Relaxed structures from a DFT study of the gas-phase ligand exchange Cu(P(CH3)3)(acac) + Si2H6 → CuH(P(CH3)3) + CH3C(O)CHC(CH3)OSiH2SiH3; acac: acetylacetonate

They can include metastable forms and fragments. Learned potentials proposed many of the starting structures.

The reactants' complex (8 C, 1 Cu, 22 H, 2 O, 1 P and 2 Si atoms, singlet), relaxed in ωB97X-D3(BJ):
36
pbc="F F F"
Cu -0.479 -0.397 0.008
C 3.778 -0.948 0.172
H 4.074 0.1 0.337
H 4.421 -1.602 0.776
H 3.927 -1.162 -0.897
C 2.31 -1.093 0.509
O 1.514 -0.45 -0.253
C 1.943 -1.878 1.612
H 2.749 -2.366 2.161
C 0.624 -2.092 2.088
C 0.437 -2.971 3.31
H -0.226 -3.81 3.046
H -0.073 -2.387 4.092
H 1.383 -3.363 3.706
O -0.435 -1.618 1.592
C -2.095 0.015 -2.968
H -2.075 -1.072 -3.133
H -2.97 0.444 -3.48
H -1.176 0.441 -3.394
P -2.138 0.348 -1.178
C -3.789 -0.262 -0.706
H -3.81 -1.357 -0.803
H -3.977 -0.014 0.349
H -4.582 0.176 -1.332
C -2.362 2.156 -1.115
H -3.228 2.476 -1.714
H -1.458 2.653 -1.499
H -2.507 2.469 -0.071
Si 1.576 2.186 -1.284
H 0.716 1.335 -2.139
H 3.006 1.838 -1.477
H 1.403 3.586 -1.785
Si 0.989 2.143 0.971
H 0.766 3.533 1.467
H 2.053 1.533 1.807
H -0.289 1.411 1.224
